formula & space group & case & theory & volume [Å³/atom] \\
\hline
tetragonal MoW & P4/nmm, tetragonal & 2/2 superlattice & PET-OMAD-S (machine-learned potential) & 15.5 \\
CsRbAgCuTe2 & P3m1 & 1 + 1 superlattice & r2SCAN & 34.5 \\